HSE06 run on K2CdSiTe4 (I-42m, No. 121), I-42m configuration, 33% heteroatomic pairs finished: relative energy vs. the I-42m ordering with 100% heteroatomic pairs = 82.06 meV atom⁻¹